Computed values

ordered TaW₀.₅Mo₀.₅ in P4mm, tetragonal | WC | D(E) averaged from about 0.2 eV below to about 0.2 eV above E_F 0.612 states/eV per atom | mean carrier speed at the Fermi energy 7.032 10⁵ m/s
C54 TiSi2 in Fddd, -0.8% biaxial strain in the (100) plane | HSE06 | D(E) averaged from about 0.2 eV below to about 0.2 eV above E_F 0.276 states/eV per atom
strontium magnesium platinum silicide SrMgPt₂Si₂ in P-3m1, trigonal | vdW-DF-cx | D(E) averaged from about 0.2 eV below to about 0.2 eV above E_F 0.388 states/eV per atom
zirconium aluminum nitride Zr₂AlN in R3m, rhombohedral, at the lattice parameters of Zr₂GaN | LAK | D(E) averaged from about 0.2 eV below to about 0.2 eV above E_F 0.370 states/eV per atom | mean carrier speed at the Fermi energy 5.043 10⁵ m/s
ZrV4W in F-43m, on the lattice of TiV4W | r2SCAN | D(E) averaged from about 0.2 eV below to about 0.2 eV above E_F 1.306 states/eV per atom | direction-averaged Drude plasma frequency 2.975 eV | (ρλ)_avg over directions 10.88 10⁻¹⁶ Ω m²
barium magnesium tin silicide BaMg₄Sn₂Si in P4/mmm, tetragonal | SCAN+rVV10 | D(E) averaged from about 0.2 eV below to about 0.2 eV above E_F 0.178 states/eV per atom
Au-Li compound AuLi in P2₁3, cubic, at the lattice parameters of AuZn | r2SCAN | D(E) averaged from about 0.2 eV below to about 0.2 eV above E_F 0.221 states/eV per atom
yttrium zirconium indium nitride Y₂ZrInN in P4/mmm, tetragonal | rev-vdW-DF2 | D(E) averaged from about 0.2 eV below to about 0.2 eV above E_F 0.603 states/eV per atom
Nb-Cr-Fe compound Nb₂CrFe in Fm-3m, cubic | r2SCAN | D(E) averaged from about 0.2 eV below to about 0.2 eV above E_F 0.491 states/eV per atom
SrMgAg2 in R-3m | PBEsol | D(E) averaged from about 0.2 eV below to about 0.2 eV above E_F 0.470 states/eV per atom | mean carrier speed at the Fermi energy 7.342 10⁵ m/s | Hill-averaged shear modulus G_H 19.33 GPa | VRH-averaged elastic modulus E 49.50 GPa | C11 82.08 GPa | C12 36.21 GPa
In2B3As2Sb3 in R3m | r²SCAN+SOC | D(E) averaged from about 0.2 eV below to about 0.2 eV above E_F 0.176 states/eV per atom
Zr2Ta2Rh in I4/mmm | TM | D(E) averaged from about 0.2 eV below to about 0.2 eV above E_F 1.011 states/eV per atom
V-Mo compound V₅Mo₂ in I4/mmm, tetragonal, at 10 GPa | HSE03 | D(E) averaged from about 0.2 eV below to about 0.2 eV above E_F 0.952 states/eV per atom
strontium lanthanum aluminum silicide SrLaAl₂Si₂ in P-3m1, trigonal | WC | D(E) averaged from about 0.2 eV below to about 0.2 eV above E_F 0.416 states/eV per atom
tin molybdenum sulfide SnMoS₄ in Amm2, orthorhombic | optB88-vdW | D(E) averaged from about 0.2 eV below to about 0.2 eV above E_F 0.496 states/eV per atom
1T-TiSe₂ in P-3m1, trigonal, +3% shear deformation between [1-100] and [0001] | rMS-RPBEl | D(E) averaged from about 0.2 eV below to about 0.2 eV above E_F 0.244 states/eV per atom | mean carrier speed at the Fermi energy 3.400 10⁵ m/s
Nb-V-W compound NbVW in P3m1, trigonal | LAK | D(E) averaged from about 0.2 eV below to about 0.2 eV above E_F 1.189 states/eV per atom | mean carrier speed at the Fermi energy 3.615 10⁵ m/s
strontium lanthanum platinum antimonide SrLaPt₂Sb₂ in P-3m1, trigonal | HSE12s | D(E) averaged from about 0.2 eV below to about 0.2 eV above E_F 0.254 states/eV per atom
platinum germanide PtGe in P2₁3, cubic | r2SCAN (remark: doubtful) | D(E) averaged from about 0.2 eV below to about 0.2 eV above E_F 0.303 states/eV per atom
yttrium nickel carbide YNiC₂ in Amm2, orthorhombic | vdW-DF-C09 | D(E) averaged from about 0.2 eV below to about 0.2 eV above E_F 0.333 states/eV per atom | mean carrier speed at the Fermi energy 3.437 10⁵ m/s
Ir-Pd-Cu-Ga compound IrPdCuGa in F-43m, cubic, biaxially strained by +2% in the (001) plane, cell otherwise fixed | HSEsol+SOC | D(E) averaged from about 0.2 eV below to about 0.2 eV above E_F 0.254 states/eV per atom | mean carrier speed at the Fermi energy 7.143 10⁵ m/s | strain-induced change in total energy 14.74 meV/atom | mean in-plane normal stress in the tension-positive convention 8.570 GPa
Hf2IrRh in Fm-3m, on the lattice of Y2IrRh | rMS-RPBEl | D(E) averaged from about 0.2 eV below to about 0.2 eV above E_F 0.921 states/eV per atom | mean carrier speed at the Fermi energy 4.429 10⁵ m/s
Pd3Al in P63/mmc | LDA | D(E) averaged from about 0.2 eV below to about 0.2 eV above E_F 0.835 states/eV per atom
cobalt platinum silicide CoPt₂Si₆ in P-3m1, trigonal | LDA | D(E) averaged from about 0.2 eV below to about 0.2 eV above E_F 0.183 states/eV per atom